Formula	Symmetry	Functional	Conduction-band density of states effective mass [mₑ]	Hole DOS mass [mₑ]	Average hole effective mass [mₑ]	Closest approach in energy of the next band to the lowest conduction band in the vicinity of the CBM [eV]	Effective electron mass mn* in the direction of lowest mass [mₑ]	Effective electron mass mn* in the direction of largest mass [mₑ]
Zr3SnO8	P1	a calculation of effective masses (r2SCAN on HSE06's structure, without spin-orbit coupling)	1.32	6.40	3.24	0.68	0.96	2.02
pyrochlore Lu2Sn2O7	-	a calculation of effective masses (r2SCAN on HSE06's structure, without spin-orbit coupling)	0.33	4.60	1.89	1.93	0.34	0.34